DFT results

Task: estimate the HSE06 hybrid DFT result for C9H9N5O3 (Cc).
Answer: calculated band-gap energy 3.61 eV